Computed values

When a surface Ta atom (bonded to 5 N, and to F of the adsorbate; 0.5 Å below the adsorbate-free surface's top heavy atom) beside adsorbed atomic F on distorted form of the adsorbate-free c-TaN(100) surface (at a coverage of 0.65/nm²) is calculated with RPBE ΔSCF on r2SCAN+rVV10 geometries (remark: its lab check passed, but had no case like this; the thin slab distorts; the surface is metastable, as it has a lower form; the slab is probably too thin, so it may be 0.4 eV off), the XPS chemical shift of Ta 4f7/2 from the substrate component is 0.23 eV. When a Ta atom (in C12H29N3Ta; bonded to 3 N, and to 2 O of the surface) of the adsorbed product of the step O-H* + Ta(NtBu)(NEt2)3 → O-Ta(NtBu)(NEt2)2* + HNEt2 on amorphous HfO2 with 6.7 OH per nm² (coverage 0.84 per nm²) is calculated with HSE06 ΔSCF on r2SCAN+rVV10 geometries (remark: not checked against measurements; one small patch, and a learned potential made the glass; the product may have lower forms; less sure for a transition metal in a compound), the core-level Ta 4f7/2 binding-energy shift (relative to Ta bonded to 4 N in gaseous Ta(NtBu)(NEt2)3) is -0.25 eV. We ran PBEsol ΔSCF on r2SCAN+rVV10 geometries on a Ta atom (bonded to 5 N, and to As of the surface) of intact adsorbed Ta(NMe2)5 on bare GaAs(110) (coverage 0.74 per nm²) (remark: not checked against measurements; less sure for a transition metal in a compound) and found that its ΔBE of Ta 4f7/2 vs. 5-fold N-coordinated Ta in gas-phase Ta(N(CH3)2)5 is 0.25 eV. We ran r2SCAN ΔSCF on r2SCAN+rVV10 geometries on a Ta atom (in C8H23N4Ta; bonded to 4 N, and to O of the surface) of the adsorbed product of the step O-Ta(NMe2)4* + H → O-Ta(NMe2)3(NMeCH2)* + H2 (earlier: Ta(NMe2)5 binds at O-H and loses NMe2 as HNMe2) on α-cristobalite SiO<sub>2</sub>(101) with 4.9 Q³ silanols/nm² (at a coverage of 0.61/nm²) (remark: not checked against measurements; the product may have lower forms; less sure for a transition metal in a compound) and found that its ΔBE of Ta 4f7/2 vs. 5-fold N-coordinated Ta in gas-phase Ta(N(CH3)2)5 is 0.40 eV, its initial-state part of the Ta 4f7/2 shift (relative to Ta bonded to 5 N in gaseous Ta(NMe2)5) is 1.11 eV and its final-state (screening) part of the Ta 4f7/2 shift (relative to Ta bonded to 5 N in gaseous Ta(NMe2)5) is -0.71 eV. We ran r2SCAN ΔSCF on r2SCAN+rVV10 geometries on a Ta atom (in a molecule with no bond to the surface; bonded to 5 N) of intact adsorbed Ta(NMe2)5 on Si<sub>3</sub>N<sub>4</sub>(0001) (β phase, NH<sub>2</sub>: 6.0 nm⁻², NH: 6.0 nm⁻²) (at a coverage of 0.67/nm²) (remark: not checked against measurements; less sure for a transition metal in a compound) and found that its ΔBE of Ta 4f7/2 vs. 5-fold N-coordinated Ta in gas-phase Ta(N(CH3)2)5 is -0.74 eV, its initial-state part of the Ta 4f7/2 shift (relative to Ta bonded to 5 N in gaseous Ta(NMe2)5) is -0.09 eV and its final-state (screening) part of the Ta 4f7/2 shift (relative to Ta bonded to 5 N in gaseous Ta(NMe2)5) is -0.65 eV. We ran PBEsol ΔSCF on r2SCAN+rVV10 geometries on a Ta atom (bonded to 5 Cl, and to O of the surface) of intact adsorbed TaCl5 on bare (100) face of MgO (at a coverage of 0.71/nm²) (remark: not checked against measurements; a bond of the surface opens; less sure, as electrons probably drifted into a level that the hole pulls down; less sure for a transition metal in a compound) and found that its Ta 4f7/2 binding energy shift relative to Ta bonded to 5 Cl in gas-phase TaCl<sub>5</sub> is -2.61 eV.